Simulation summary

| crystal | space group | method | magnetic moment per atom [μB per atom] |
|---|---|---|---|
| Pt6GaGe | I-42m | DFT (r2SCAN) | 0.00 |
| Rb$_{2}$UO$_{4}$ (rubidium monouranate) | I4/mmm, #139 | r2SCAN+rVV10 | 0.00 |
| PbTiTeO6 | P-31c | DFT (r2SCAN) | 0.00 |
| gadolinium yttrium oxide (GdYO$_{2}$) | P6$_{3}$/mmc, #194 | BEEF-vdW | 0.00 |